First-principles data

formula	system	method	distance from the K atom to its nearest neighbour, Sb (charge 0) [Å]	displacement of the K atom from the lattice site (charge 0) [Å]
InSb-I	K_In center	DD-RSH-CAM	3.18	1.62